diamond cubic Si in Fd-3m, Pt on Si's site next to S on Si's site, charge +1, spin 1/2, about C1 symmetry, nucleus: Si with 1 Pt at 2.33 Å and 3 Si at 2.34 to 2.41 Å, 2.33 Å from the atom with the most spin by DD-PBE0 on HSE06 geometries (remark: the isotropic part lacks core polarization) -> isotropic ²⁹Si hyperfine parameter A_iso -32.4 MHz, axial component b of the ²⁹Si hyperfine tensor (A∥ = a + 2b) -7.02 MHz
diamond-cubic Ge in Fd-3m, substitutional Ga impurity paired with a substitutional S impurity, at the measured lattice, charge 0, spin 1/2, about C3v symmetry, nucleus: Ge with 4 Ge at 2.45 to 2.46 Å, 3.94 Å from the atom with the most spin, mean of 6 alike by r2SCAN on HSE06 geometries (remark: the cell is far too small for this state; sensitive to the k-mesh) -> spin density integrated over the atom's Voronoi cell 0.015 electrons
baddeleyite-type HfO2, N substituting for O paired with N substituting for O, on the O site with 3 Hf neighbours at a mean 2.08 Å and the O site with 3 Hf neighbours at a mean 2.08 Å, net spin 2 μB at charge +2 and 1 μB at charge +1 by HISS (remark: the spin is unsure) -> mass-weighted structural difference ΔQ = (Σ mi ΔR_i²)^½ between charge states +2 and +1 2.66 amu^½ Å, largest atomic displacement between the +2 and +1 charge states 0.13 Å
bixbyite In2O3 in Ia-3, Ag on In's site, charge +1, spin 1/2, on the In site with 6 O at a mean 2.18 Å, about Ci symmetry, nucleus: Ag with 6 O at 2.04 to 2.24 Å, part of the defect and with the most spin by PBEsol on HSE06 geometries (remark: transition-metal guests' couplings missed their lab check; the orbital term is left out, and may be large) -> b(¹⁰⁷Ag) (A∥ = a + 2b) -19.2 MHz
monoclinic Ga2O3, Hf substituting for Ga paired with a Ga-site vacancy, charge 0, spin 1, on the Ga site with 4 O at a mean 1.84 Å and the Ga site with 4 O at a mean 1.84 Å, about C2h symmetry, nucleus: Ga with 4 O at 1.82 to 1.86 Å, 4.28 Å from the atom with the most spin, mean of 2 alike by DFT-HSE06 (remark: the isotropic part lacks core polarization) -> gallium-69 hyperfine parameter along the principal axis of weakest coupling -1.86 MHz, ⁶⁹Ga A-tensor eigenvalue of intermediate magnitude -2.17 MHz, ⁶⁹Ga principal hyperfine coupling constant (largest in magnitude) -2.31 MHz
freestanding (111)-oriented cubic fluorite CeO2 (Fm-3m) film 5 cation layers thick, with 3 HF taken up on each face per 51 Å² cell by r2SCAN+rVV10 (remark: not checked against measurements) -> effective coordination number in cation layer 1 from the surface, averaged over both faces 7.2, effective coordination number in cation layer 2 from the surface, averaged over both faces 8.0, effective coordination number in cation layer 3 from the surface, averaged over both faces 8.0
intermediate in the aqueous cleavage of the Si-O bond of Si(C(CH3)3)(OH)2-OSiH3 (a cluster model of a low-k film or a silane's monolayer) by water (helped by H3PO4), 3 further explicit waters, etchant at 1 mol/L, associative path; at this point: adduct by ωB97M-V/SMD//B3LYP-D4 -> Wiberg bond index (WBI) for the Si-O bond to the departing group 0.38, q_IAO(central Si) 1.74 e, IAO charge on the leaving O -0.83 e
a-InGaZnO (In:Ga:Zn = 3:2:1), O atom (bonded to 2 In and 2 Ga; 2.68 Å from the defect) at an O vacancy holding one H (charge +1; as H on metal; the missing O was bonded to 1 In, 2 Ga and 1 Zn; nearest metals Ga at 1.9 Å, In at 2.4 Å, Zn at 2.5 Å, Ga at 2.6 Å and Ga at 3.5 Å) by LAK on r2SCAN geometries (remark: such values missed their lab check; a learned potential made the glass) -> C_Q(¹⁷O) 3.11 MHz
amorphous GaZnO_x (Ga/Zn = 1/1), Ga atom (neighbours O at 1.85, 1.89 and 1.93 Å; H at 2.03 Å; nearest metal Zn at 2.95 Å; 1.92 Å from the defect) with the most spin in its sphere at an O vacancy holding one H (charge 0; as H on metal; the missing O was bonded to 3 Ga; nearest metals Ga at 1.9 Å, Ga at 2.0 Å, Ga at 2.4 Å, Zn at 2.9 Å and Zn at 3.4 Å) by DFT-r2SCAN (remark: a learned potential made the glass; it may ionize in a larger cell; this form is never the stable one in HSE06) -> s-projected atomic spin population (PAW sphere) 0.157 electrons, p-orbital spin population in the atom's PAW sphere 0.091 electrons, d-orbital spin population in the atom's PAW sphere -0.002 electrons
the reaction CH3N(CH2)CHC(CH2)O* → CH3N(CH)CHC(CH2)O* + H* on Ni/Si-terminated NiSi(010) (axes b < a < c) by harmonic transition-state theory on rev-vdW-DF2 (remark: this method missed its lab check on barriers) -> log10 of the forward rate constant in s⁻¹ at 200 °C 1.4, log10 of the forward rate constant in s⁻¹ at 300 °C 3.5, log10 of the forward rate constant in s⁻¹ at 400 °C 5.0, log10 kb (s⁻¹ per site, unit coverages) at 300 °C 5.2
amorphous In-Ga oxide (In:Ga = 1:1), O atom (bonded to 1 In and 2 Ga; 2.02 Å from the defect) at interstitial H (charge +1; as a hydroxyl; nearest metals In at 2.5 Å, Ga at 2.7 Å, In at 2.7 Å, In at 2.8 Å and Ga at 2.9 Å) by HSE06 on r2SCAN geometries (remark: such values missed their lab check; a learned potential made the glass) -> C_Q(¹⁷O) 4.30 MHz
reaction Rh(cod)(Cp)* → Rh(Cp)* + cod* on Rh(111) precovered with 7.6 O per nm², 1.57 nm² cell, cod: 1,5-cyclooctadiene by harmonic transition-state theory on optB88-vdW//rev-vdW-DF2 (remark: the same calculation in rev-vdW-DF2 missed its lab check on clean surfaces' barriers; the layer has a lower arrangement that the search missed; the saddle has no imaginary mode on a rigid slab; the search may have missed a lower arrangement of the layer; DFT didn't follow the whole path; may be too fast, as any rise to the separated fragments isn't counted) -> log10 of the reactive sticking coefficient at 300 °C, neglecting site blocking by the layer -8.6
interstitial Sc in amorphous Si2N2O, charge +1, mean over cells' lowest sites by DFT-r2SCAN (remark: this method missed its lab check; a learned potential made the glass; the guest binds to a flaw of the glass in some cells) -> shortest Sc–X distance (X = any atom) 1.95 Å
ordered In0.5Al0.5P in P-4m2, Pt substituting for Al by r2SCAN with HSE06 band edges (remark: spin-orbit coupling matters here, and is left out; less sure for a partly filled d or f shell) -> charge-state transition level (+/0) referenced to the VBM 0.52 eV, charge-state transition level (+/0) under the CBM 1.74 eV, charge-state transition level (0/-) referenced to the VBM 1.00 eV, charge-state transition level (0/-) under the CBM 1.26 eV, charge-state transition level (-/2-) referenced to the VBM 1.82 eV, charge-state transition level (-/2-) under the CBM 0.44 eV
solid Fe(C8H18N3)2(tmeda) (C8H18N3 has SMILES CC(C)(C)N=N[N-]C(C)(C)C), molecular crystal, space group C2/c, 2 formula units per primitive cell by rev-vdW-DF2 (remark: this method missed its lab check on differences between like compounds; this functional's sublimation energies depend on the pseudopotentials) -> sublimation energy at 0 K without ZPE 140.9 kJ mol⁻¹, ΔH_sub(298 K) estimated as ΔE_static − 2RT 136.0 kJ mol⁻¹, crystal dissociation energy into unrelaxed monomers 149.5 kJ mol⁻¹, molecular relaxation energy (gas-phase minimum minus isolated molecule at its crystal geometry) -8.6 kJ mol⁻¹
low quartz (SiO2), Zr substituting for Si paired with a Si-site vacancy, net spin 1 μB at charge -1 and 0 μB at charge -2 by DD-r2SCAN (remark: the same atoms are lower as another defect; it has rearranged away from the named sites) -> mass-weighted structural difference ΔQ = (Σ mi ΔR_i²)^½ between charge states -1 and -2 3.26 amu^½ Å, largest atomic displacement between the -1 and -2 charge states 0.25 Å
surface reaction SiH3N(C(CH3)(NCH(CH3)2))(CH(CH3)2)(ads) → iPr-amd(ads) + SiH3(ads) on the Co/Si termination of CoSi2(110), iPr-amd: N,N'-diisopropylacetamidinate by harmonic transition-state theory on RPBE//rev-vdW-DF2 (remark: a lower, chelated state may have been missed; the path may rise further; it probably has a faster way to split; only an estimate, as no saddle converged; the reactant is unbound in this method, so this means little) -> log10 of the forward rate constant in s⁻¹ at 200 °C 12.5, log10 of the forward rate constant in s⁻¹ at 300 °C 12.4, log10 of the forward rate constant in s⁻¹ at 400 °C 12.4
a-InGaZnO (In:Ga:Zn = 3:1:2), O atom (bonded to 3 In and 1 Ga; 3.41 Å from the defect) at interstitial H (charge -1; as H on metal; nearest metals Ga at 1.7 Å, In at 1.9 Å, In at 2.3 Å, Zn at 3.2 Å and Ga at 3.5 Å) by HSE06 on r2SCAN geometries (remark: such values missed their lab check; a learned potential made the glass; usually not the lowest form at this charge; the sign means little, as η is near 1) -> C_Q(¹⁷O) -2.87 MHz
Ge–H bond scission by NH2O⁻(aq) in the GeH(GeH3)2-H cluster model of germanium, 3 further explicit waters, etchant at 1 mol/L, associative path by PBE0-D3(BJ)/SMD//B3LYP-D4 (remark: this method missed its lab check; the change with temperature is unreliable; ωB97M-V's barriers for Ge and SiGe are far above those from measured etch rates) -> log10 k (Eyring, per bond, k in s⁻¹, 80 °C, 1 M etchant) -5.9
single ruthenium adatom on Ta(110) whose surface layer is a quarter Mn by transition-state theory on RPBE with PBEsol's prefactor (remark: not checked against measurements; the clean slab's structure differs between functionals; the added element's arrangement is assumed) -> hopping rate per path in the easiest direction at 25 °C 1.3 s⁻¹, hopping rate per path in the easiest direction at 100 °C 400 s⁻¹, hopping rate per path in the easiest direction at 250 °C 270000 s⁻¹, hopping rate per path in the easiest direction at 400 °C 1e+07 s⁻¹
amorphous InZnO_x (In/Zn = 1/3), O atom (bonded to 3 In; 3.46 Å from the defect) at an O vacancy (charge 0; the missing O was bonded to 3 In and 1 Zn; nearest metals In at 1.8 Å, In at 2.0 Å, Zn at 2.5 Å, In at 2.7 Å and In at 3.5 Å) by LAK on r2SCAN geometries (remark: such values missed their lab check; a learned potential made the glass; it may ionize in a larger cell) -> C_Q(¹⁷O) 4.28 MHz
clean Co(0001) surface, Cl atom (in Cl4W; bonded to W, and to Co of the surface; one of 2 alike) of reacted WCl6 (split into Cl4W (on Co) and 2 × Cl (on Co)), coverage 1.19 per nm² by PBEsol ΔSCF on r2SCAN+rVV10 geometries (remark: its lab check passed, but had no case like this; other products may be lower) -> Cl 2p3/2 BE (vs. EF, one-point calibration to experiment) 198.64 eV
ZrN in Fm-3m, in tension along [210], other stresses relaxed by DFT-PBEsol -> true stress σ at a tensile strain of 1% 3.95 GPa, true stress σ at a tensile strain of 2.5% 9.49 GPa, true stress σ at a tensile strain of 5% 17.6 GPa, true stress σ at a tensile strain of 7.5% 24.1 GPa, true stress σ at a tensile strain of 10% 29.1 GPa, true stress σ at a tensile strain of 12.5% 32.3 GPa
gaseous GeMe, name: methylgermanium by G0W0@ωB97X-D3(BJ)//ωB97X-D3(BJ) (remark: not checked against measurements) -> binding energy of the occupied level numbered 1 from the HOMO, degenerate sets counted once 7.1 eV, binding energy of the occupied level numbered 2 from the HOMO, degenerate sets counted once 9.4 eV, binding energy of the occupied level numbered 3 from the HOMO, degenerate sets counted once 9.8 eV, binding energy of the occupied level numbered 4 from the HOMO, degenerate sets counted once 14.2 eV, binding energy of the occupied level numbered 5 from the HOMO, degenerate sets counted once 15.0 eV, binding energy of the occupied level numbered 6 from the HOMO, degenerate sets counted once 15.8 eV
HfSiO4 in I41/amd, interstitial Pd, in the growth that favours it most, with chemical potentials relative to the elements of 0 eV for Pd by r2SCAN with HSE06 band edges (remark: a lower state may be missing; not checked against measurements) -> E_f(q = -4, EF = E_VBM) 30.14 eV, formation energy with the Fermi level at midgap 5.58 eV
C interstitial near the SiO2/4H-SiC(1-100) interface, 5.1 Å into the amorphous SiO2 from interface 2, bonded to 1 O + 1 Si at charge +2, bonded to 1 O + 2 Si at charge -2 by HISS (remark: one site in one model; a metastable level in HSE06; includes a wider rearrangement of the stack; the defect moves or rebonds away from this site; not converged with the cell's size; the same calculation in HSE06 missed its lab check) -> position of the +2/+1 charge transition level relative to the valence-band maximum of 4H-SiC 1.21 eV
P diffusion along the coincidence interface of Cu(111) with Si-terminated 3C-SiC(111), matched at 13:9 surface cells, rotated by 13.9°, SiC strained by -1.4% and -1.4% by DFT-PBEsol (remark: the same calculation in r2SCAN missed its lab check; an idealized interface; may depend on the cell's width) -> minimum activation energy over directions, referenced to bulk diffusion 0.64 eV, Qgb,min − Q_bulk + E_seg -0.14 eV
reaction HI* → H* + I* on Ru/Si-terminated CsCl-type RuSi(110) precovered with 5.1 I per nm², 0.97 nm² cell by r2SCAN+rVV10//rev-vdW-DF2 (remark: the same calculation in rev-vdW-DF2 missed its lab check on clean surfaces' barriers) -> energy barrier for the surface reaction from the adsorbed initial state 0.28 eV
reaction SiCH3* → CH3* + Si* on Si-terminated HfSi(210) (axes b < c < a) by rev-vdW-DF2 (remark: not checked against measurements) -> reaction energy relative to isolated adsorbed species, without coadsorbate interactions 0.18 eV
the second intermediate in the aqueous cleavage of the Hf-O bond of Hf(OH)3-OHf(OH)3 (a cluster model of HfO2) by HF, no further explicit waters, etchant at 1 mol/L, a path on which the metal first binds the new group; at this point: with the bond whole and a new group other than water on the metal by ωB97M-V/SMD//B3LYP-D4 -> Wiberg bond index (WBI) for the Hf-O bond to the departing group 0.39, q_IAO(central Hf) 1.83 e, IAO charge on the leaving O -0.80 e, Wiberg bond index (WBI) for the new Hf-F bond 0.68
single Ir_Si defect 0.5 Å beneath the Si-terminated t-WSi2(112) surface by RPBE on rescaled rev-vdW-DF2 geometries (remark: the same calculation in rev-vdW-DF2 missed its lab check on pure metals) -> E_sub (Ir replacing Si, solid Ir and Si as references) -0.05 eV, ΔE_seg (this site minus the equivalent site at 4.4 Å depth) -2.27 eV
hexagonal La2O3, Ge substituting for La paired with Y substituting for La, charge +1, atom: Y with 6 O at 2.23 to 2.48 Å, part of the defect by PBEsol ΔSCF on r2SCAN geometries (remark: such values missed their lab check, which had only other elements) -> Y 3d core-level shift with respect to Y_La in the 0 charge state 0.10 eV